Calculated properties

| Compound | Symmetry | System | Functional | Remark | Result |
|---|---|---|---|---|---|
| ZrTiZn4 | F-43m | - | r2SCAN | - | density of states within about 0.2 eV of the Fermi energy 0.383 states/eV per atom; spin polarisation of the electronic states near the Fermi level 11.61 %; maximum local spin moment 1.522 μB |
| rhombohedral La2Rh3Ni | R-3m, no. 166 | - | mBEEF | - | atomic volume 17.7 Å^3/atom |
| tetragonal KBaSeBr | P4/mmm, no. 123 | - | PBEsol | without LO-TO splitting | highest phonon wavenumber at q = 0 (without LO–TO splitting) 128 cm^-1 |
| CaGeO3 perovskite | Pnma | -1.5% biaxial strain in the (100) plane | r2SCAN | - | lowest optical phonon frequency at Γ (imaginary shown as negative) 153.4 cm^-1; one-third of the trace of the high-frequency dielectric tensor 4.022; orientationally averaged refractive index in the long-wavelength limit 2.005 |
| rhombohedral Hf2RuAl3 | R-3m, no. 166 | - | PBEsol | - | bulk resistivity at room temperature 47.7 μΩ-cm |
| trigonal PtAuNi2Si2 | P3m1, no. 156 | - | HSE06 | doubtful: it includes the strain energy of another functional's geometry | enthalpy of formation -0.34 eV atom⁻¹ |
| Y4N2BrCl5 | Cm | - | r2SCAN | - | enthalpy of formation -2.43 eV atom⁻¹ |
| tetragonal LaHfAs | P4/nmm, no. 129 | - | HSE06 | - | bulk modulus B 85 GPa |
| orthorhombic IrPtAl2 | Cmme, no. 67 | - | PBEsol | - | atomic volume 14.1 Å^3/atom |
| monoclinic YScO4 | Cm, no. 8 | - | r2SCAN | without LO-TO splitting | highest phonon wavenumber at q = 0 (without LO–TO splitting) 921 cm^-1 |
| NiAs-type titanium(II) selenide | - | -2% biaxial strain in the (11-20) plane | HSE06 | - | calculated E_gap 0.00 eV |
| tetragonal CaAl2Se4 | I422, no. 97 | - | r²SCAN+D3(BJ)-ATM | - | atomic volume 24.8 Å^3/atom |
| monoclinic aluminum orthotantalate (AlTaO4) | C2/m, no. 12 | - | DD-PBE0 | - | calculated E_gap 6.72 eV |
| tetragonal YRhInGa4 | P4/mmm, no. 123 | - | SevenNet-0 (machine-learned potential) | without LO-TO splitting | highest phonon wavenumber at q = 0 (without LO–TO splitting) 203 cm^-1 |
| SrPb2Te3 | P-3m1 | - | PBEsol | - | elastic constant C13 32.93 GPa; elastic constant C33 60.59 GPa; elastic constant C44 38.32 GPa; Voigt-Reuss-Hill Poisson ratio ν_VRH 0.262; polycrystalline longitudinal sound velocity 3.201 km/s; speed of sound (shear waves, polycrystal) 1.818 km/s |
| YRhPtPd | Pmmm | on the lattice of ScRhPtPd | r2SCAN | - | λep 0.356; electron mean free path at 300 K 6.481 nm |